DFT results

When a neutral Ba vacancy defect (Vac_Ba) (site 1 of 3) in Ba₅AuAg₄ in P4/mmm, No. 123 (40-atom simulation cell, with respect to the elemental phases) is calculated with r2SCAN (remark: doubtful), the formation enthalpy is 1.44 eV.

We ran HSE06 on the neutral Te self-interstitial (Teᵢ) in CdHgZn₂Te₄ in Amm2, No. 38 (32-atom simulation cell, with respect to the elemental phases) (remark: doubtful: it includes the strain energy of another functional's geometry) and found that its formation enthalpy is 2.21 eV.

We ran r2SCAN+D3(BJ) on neutral P on the Ga site (P_Ga) (4-fold site) in Ga₂Al₄N₃P₃ in Cm, No. 8 (24-atom simulation cell, with respect to the elemental phases) and found that its formation enthalpy is 2.36 eV.

When the neutral Ba self-interstitial (Baᵢ) in BaMnWO₆ in P312, No. 149 (27-atom simulation cell, with respect to the elemental phases) is calculated with MS-B86bl (remark: doubtful: it includes the strain energy of another functional's geometry), the formation enthalpy is -0.70 eV.

We ran SevenNet-l3i5 (machine-learned potential) on a neutral Zn vacancy (site 3 of 3) in Ba2Pt3PdZn4 in P-4m2 (30-atom cell, from the pure elements) and found that its formation enthalpy is 0.74 eV.

When a neutral Au-on-Zn antisite in Au2AgZn in P4/mmm (32-atom cell, from the pure elements) is calculated with r2SCAN, the formation enthalpy is 0.65 eV.

We ran HSE06 on a neutral Sc vacancy defect (Vac_Sc) (11-fold site) in Sc₂Pd₃Sn₂ in R3m, No. 160 (28-atom simulation cell, with respect to the elemental phases) (remark: doubtful: it includes the strain energy of another functional's geometry) and found that its formation enthalpy is 3.37 eV.

We ran r2SCAN on a neutral Pd vacancy defect (Vac_Pd) in ScPdNi₂ in P4/mmm, No. 123 (32-atom simulation cell, with respect to the elemental phases) (remark: doubtful) and found that its formation enthalpy is 2.40 eV.

We ran r2SCAN on the neutral Si self-interstitial (Siᵢ) in LaSi₂TaO₈ in I4̄, No. 82 (24-atom simulation cell, with respect to the elemental phases) and found that its formation enthalpy is 4.00 eV.

We ran HSE06 on a neutral As vacancy (site 4 of 5) in Ga5AlPAs5 in Cm (36-atom cell, from the pure elements) (remark: doubtful: it includes the strain energy of another functional's geometry) and found that its formation enthalpy is 3.90 eV.

We ran vdW-DF on neutral Co on the Fe site (Co_Fe) (next to 8 Co) in Fe₅Co₇Pt₂ in C2/m, No. 12 (28-atom simulation cell, with respect to the elemental phases) (remark: doubtful: it includes the strain energy of another functional's geometry) and found that its formation enthalpy is 0.41 eV.

We ran LDA on a neutral Si vacancy defect (Vac_Si) in MgZnSiO₄ in C2/m, No. 12 (28-atom simulation cell, with respect to the elemental phases) (remark: doubtful: it includes the strain energy of another functional's geometry) and found that its formation enthalpy is 14.14 eV.

When a neutral Cl vacancy in Cs2NbClI5 in I4mm (36-atom cell, from the pure elements) is calculated with r2SCAN+SOC (remark: doubtful: it includes the strain energy of another functional's geometry), the formation enthalpy is 2.85 eV.

We ran r2SCAN+SOC on a neutral Ga vacancy (next to 6 Hf and 8 Pd) in HfPd3Ga2 in P-3m1 (36-atom cell, from the pure elements) and found that its formation enthalpy is 1.97 eV.

We ran HSE06 on a neutral Cu vacancy defect (Vac_Cu) (next to 4 Ag, 2 Al and 6 Cu) in Ag₆Cu₅Al in Amm2, No. 38 (36-atom simulation cell, with respect to the elemental phases) (remark: doubtful: it includes the strain energy of another functional's geometry) and found that its formation enthalpy is 0.80 eV.

We ran r2SCAN+SOC on a neutral Ti vacancy defect (Vac_Ti) in ZrTiFe₂ in P4/mmm, No. 123 (32-atom simulation cell, with respect to the elemental phases) (remark: doubtful: it includes the strain energy of another functional's geometry) and found that its formation enthalpy is 4.44 eV.

When a neutral In vacancy defect (Vac_In) (site 4 of 4) in In₇P₃As₄ in Imm2, No. 44 (28-atom simulation cell, with respect to the elemental phases) is calculated with PBEsol, the formation enthalpy is 3.58 eV.

When a neutral O vacancy defect (Vac_O) (site 3 of 4) in WTi₂IrO₈ in Cmm2, No. 35 (24-atom simulation cell, with respect to the elemental phases) is calculated with PBEsol, the formation enthalpy is 4.21 eV.

When a neutral Li vacancy (site 3 of 3) in Li3LaAt6 in C2 (30-atom cell, from the pure elements) is calculated with PET-MAD-S 1.6 (machine-learned potential), the formation enthalpy is 2.56 eV.

When a neutral Cd-on-Zn antisite in MgCdZnO3 in C2/m (36-atom cell, from the pure elements) is calculated with AM05 (remark: doubtful: it includes the strain energy of another functional's geometry), the formation enthalpy is 1.07 eV.

When the neutral C self-interstitial (Cᵢ) in YSc₃C₂S₂ in P3m1, No. 156 (32-atom simulation cell, with respect to the elemental phases) is calculated with GAM (remark: doubtful: it includes the strain energy of another functional's geometry), the formation enthalpy is 1.18 eV.

When a neutral N vacancy (site 4 of 6) in Ga4N3As in Pm (32-atom cell, from the pure elements) is calculated with PBEsol, the formation enthalpy is 2.76 eV.

When a neutral Ta vacancy defect (Vac_Ta) (site 2 of 2) in LaAlTa₂O₈ in Cm, No. 8 (48-atom simulation cell, with respect to the elemental phases) is calculated with SCAN+rVV10 (remark: doubtful: it includes the strain energy of another functional's geometry), the formation enthalpy is 14.59 eV.

When a neutral Sc vacancy defect (Vac_Sc) (11-fold site) in Sc₅Pd₂As in Fmmm, No. 69 (32-atom simulation cell, with respect to the elemental phases) is calculated with PET-OMat-S (machine-learned potential), the formation enthalpy is 2.05 eV.

We ran r2SCAN+SOC on neutral Rh on the Si site (Rh_Si) in YRh₄Si₂ in P4₂/mnm, No. 136 (28-atom simulation cell, with respect to the elemental phases) (remark: doubtful: it includes the strain energy of another functional's geometry) and found that its formation enthalpy is 2.79 eV.

We ran HSE06 on a neutral S vacancy defect (Vac_S) (3-fold site) in RbPS₃ in Immm, No. 71 (40-atom simulation cell, with respect to the elemental phases) and found that its formation enthalpy is 0.88 eV.

We ran PET-OMat-S (machine-learned potential) on a neutral Si-on-Ga antisite (4-fold site) in La2Pd4Ga3Si in C222 (30-atom cell, from the pure elements) and found that its formation enthalpy is -0.17 eV.

When neutral Ti on the Si site (Ti_Si) in TiSiC₂ in P4̄m2, No. 115 (32-atom simulation cell, with respect to the elemental phases) is calculated with PBEsol, the formation enthalpy is 0.45 eV.

When the neutral Co self-interstitial (Coᵢ) in CoAl₅ in I4/mcm, No. 140 (supercell of 24 atoms, under aluminum-rich conditions) is calculated with AM05 (remark: doubtful: it includes the strain energy of another functional's geometry), the formation enthalpy is 0.76 eV.

When a neutral In vacancy defect (Vac_In) in AuAgIn in I4mm, No. 107 (27-atom simulation cell, with respect to the elemental phases) is calculated with r2SCAN+D3(BJ), the formation enthalpy is 0.81 eV.

We ran r2SCAN on a neutral Sc vacancy defect (Vac_Sc) (next to 7 Ag, 1 Cu and 6 Sc) in Sc₆Ag₅Cu in Immm, No. 71 (24-atom simulation cell, with respect to the elemental phases) and found that its formation enthalpy is 1.77 eV.

When a neutral Cu interstitial in BaCeN2 in P63/mmc (32-atom cell, from the pure elements) is calculated with MACE-MPA-0 (machine-learned potential), the formation enthalpy is 2.45 eV.